DFT results

When PdPtB (palladium platinum boride) (P2/m, no. 10) is calculated with r²SCAN+rVV10, the D(E) averaged from about 0.4 eV below to about 0.4 eV above E_F is 0.253 states/eV per atom.
We ran PBEsol on Ba₂InTe₄ (barium indium telluride) (P2₁/m, no. 11) (ε_biax = +1% in the (001) plane) and found that its D(E) averaged from about 0.4 eV below to about 0.4 eV above E_F is 0.086 states/eV per atom, its energy difference ΔE with respect to the unstrained lattice is 1.060 meV/atom and its ⟨σ_∥⟩ (tension positive) is 0.484 GPa.
We ran LDA on intermetallic Nb₆Mo₅Al (Immm, no. 71) and found that its D(E) averaged from about 0.4 eV below to about 0.4 eV above E_F is 0.663 states/eV per atom.
We ran PBEsol on TaV3Cu2 (P1) and found that its D(E) averaged from about 0.4 eV below to about 0.4 eV above E_F is 0.880 states/eV per atom and its configurational energy (Amm2 ordering taken as zero) is 19.81 meV/atom.
When intermetallic AuSn (Immm, no. 71) is calculated with vdW-DF-C09, the D(E) averaged from about 0.4 eV below to about 0.4 eV above E_F is 0.464 states/eV per atom.
When intermetallic Ru₆Pt₆CuNi₃ (Fmm2, no. 42) is calculated with PBEsol, the D(E) averaged from about 0.4 eV below to about 0.4 eV above E_F is 1.318 states/eV per atom.
We ran PBEsol on VTaNb₂Ge₄Sb₄ (I4mm, no. 107) and found that its D(E) averaged from about 0.4 eV below to about 0.4 eV above E_F is 0.315 states/eV per atom.
We ran WC on intermetallic Ag₃Au₃In₂ (C2, no. 5) (ε_biax = +3% in the (001) plane) and found that its D(E) averaged from about 0.4 eV below to about 0.4 eV above E_F is 0.309 states/eV per atom.